DFT results

compound  system  method  remark  result
reaction Ni(dmap)2(g) + Si2H6(g) → NiSi2(s) + CH3N(CH3)CH2C(CH3)O(g) + CH3CHCH2(g) + CH3NCH2(g) + 3 H2(g) + H2O(g)  dmap: 1-dimethylamino-2-propoxide  r2SCAN+rVV10//rev-vdW-DF2  this method missed its lab check, putting depositions too far uphill  ΔE$_{el}$ for the reaction 0.39 eV; reaction free energy at 200 °C with each gas at 1 bar -3.76 eV; reaction free energy at 300 °C with each gas at 1 bar -4.54 eV; reaction free energy at 400 °C with each gas at 1 bar -5.32 eV
surface reaction CHCHC(CCH)CHC_ads → CHCC(CH)CHC_ads + CH_ads over Ru(10$\bar{1}$5)  -  optB88-vdW//rev-vdW-DF2  not checked against measurements  ΔE of reaction with adsorbates at infinite separation 0.09 eV
Mo(110) surface with a 1/2 ML (2×1) oxygen overlayer in threefold sites  C atom (in C5HF6O2; bonded to O and 2 C; one of 2 alike) of reacted hexafluoroacetylacetone (enol) (split into C5HF6O2 (on Mo) and H (on O)), adsorbed at a surface density of 0.89 × 10¹⁴ per cm²  r2SCAN+rVV10  other products may be lower  C–O bond length 1.35 Å; min. C-C bond distance 1.38 Å; longest C–C bond length 1.50 Å; height along the surface normal, measured from the adsorbate-free slab's topmost heavy atom 1.8 Å
O interstitial defect in a low-density amorphous InGaZnO$_{4}$ network (5.53 g cm⁻³)  local structure when q = 0: peroxide unit, one O bound to Ga/Zn at 1.91/2.02 Å, the other to Zn/In at 1.90/2.20 Å  DD-PBE0  a learned potential made the glass; not checked against measurements, and a related check on crystals missed; a single hole may be bound too weakly; one site in one model; includes a lasting rearrangement of the glass; a lower form of another sort isn't counted  defect correlation energy U_eff -0.86 eV
dissociation of adsorbed cyclo[C(CH$_{2}$CH$_{3}$)(SiH$_{2}$)CHCHCHCH] into adsorbed EtCp and SiH$_{2}$ on the Ni/Si-terminated (111) surface of NiSi  -  RPBE//rev-vdW-DF2  a lower path, on which other bonds change too, may exist  E$_{a}$ from the adsorbed reactant 0.73 eV
zero-bias MIM junction of FE Hf$_{0.5}$Zr$_{0.5}$O$_{2}$(001) (Pca2_1) with Re(0001) on both sides  hcp rhenium strained onto a cation-ordered film of 8 cation planes, sharp-interface monodomain model, polarization relative to the cubic CaF₂-type structure  PBEsol on r2SCAN+rVV10 geometries  the same calculation in HSE06 missed its lab check; the electrode is strained by up to 5.5%  n-type Schottky barrier with polarisation pointing away from the interface 1.43 eV; Φ$_{n}$ (P pointing toward the interface) 1.97 eV; hole injection barrier at the electrode from which the polarization points away 2.64 eV; p-type Schottky barrier with polarisation pointing towards the interface 2.10 eV
polar orthorhombic (Pca21) ZrO$_{2}$ with Ge on 6.25% of the cation sites  (111) film with ε$_{xx}$ = ε$_{yy}$ = +2% in the film plane, one quasirandom Zr$_{30}$Ge$_{2}$O$_{64}$ supercell, monodomain, index 1 for the long axis, index 3 for the polarization direction relative to fluorite  PBEsol  not checked against measurements  piezoelectric charge constant d$_{33}$,f of a clamped film, perpendicular to the film plane 2.22 pm/V
rubidium interstitial in amorphous SiO$_{2}$  q = +1 e, Fermi level in mid-gap, arithmetic mean over the global-minimum sites of the cells  HSE06 on r2SCAN geometries  not checked against measurements; a learned potential made the glass  E$_{sol}$ (ref. free Rb atom) -3.28 eV